First-principles data

At the PBE+D3(BJ) level, a free-standing 2D crystal of Sb2Se2Te (R-3m, No. 166) (2 layers thick) shows a theoretical minimum vertical band gap of 0.451 eV. At the HSE06@PBE level, a (0001)-oriented alpha-quartz GeO2 surface (5.7 Å thick layer) shows an ionization energy of 9.5 eV. At the HSE06@PBE level, a (110)-oriented zincblende SiSn surface (8.5 Å thick hydrogen-passivated film) shows an ionization energy of 4.9 eV. According to revPBE, Hf4AuCu (C2/m, No. 12) (remark: doubtful: it includes the strain energy of another functional's geometry) has a ΔEf of -0.3 eV/atom. According to PBE, the (10-10) surface of WN (P63mc) (7.5 Å film) has a density of states within about 0.4 eV of the Fermi energy of 0.569 states/eV per atom. According to HSE06, a sheet of Zr2Ti2S5Se3 has an ionization energy of 6.0 eV. At the RPBE level, O substituting for C in Nb4C2PS (P-6m2) (under +2.4% of biaxial strain in the (0001) plane, 1 in 8) (remark: doubtful: it includes the strain energy of another functional's geometry) shows an energy of substitution of -0.8 eV. At the LDA level, a neutral Si vacancy (site 2 of 3) in Ge2Si3 (C2/m) (30-atom cell, Si-rich) (remark: doubtful: it includes the strain energy of another functional's geometry) shows a defect formation enthalpy ΔHf of 2.3 eV. According to PBEsol, a (111)-oriented Ru surface (Fm-3m, No. 225) (6.5 Å thick layer) has a density of states within about 0.2 eV of the Fermi energy of 0.952 states/eV per atom. According to PBEsol, Sr2TiSnO6 (P4/mmm, No. 123) has a volume per atom of 13 Å³/atom. At the vdW-DF2 level, the (100) surface of VO2(R) (9.1 Å thick layer) shows a net spin moment of 0.3 μ_B/atom. At the PBE level, the (11-20) surface of AlGaN2 (P3m1) (7.9 Å film) (remark: doubtful: it includes the strain energy of another functional's geometry) shows a surface energy per unit area of 2.0 J m-2. According to PBE, InAl4P5 (R3m) (remark: doubtful: it includes the strain energy of another functional's geometry) has a ΔEf of -0.5 eV/atom. According to PET-OMat-S (machine-learned potential), a (010)-oriented MnCoSi surface (Pnma, No. 62) (5.3 Å thick layer) has a surface energy per unit area of 2.4 J m-2. According to LDA, the (110) surface of TaMnIrAl (F-43m) (8.5 Å film) (remark: doubtful) has a density of states within about 0.2 eV of the Fermi energy of 0.870 states/eV per atom. According to PBEsol, a neutral lead vacancy in Pb2HfTiO6 (Amm2, No. 38) (30-atom host supercell) has a theoretical largest energy gap near the Fermi level of 2.648 eV and a theoretical HOMO-LUMO energy gap ΔEHL of 0.000 eV.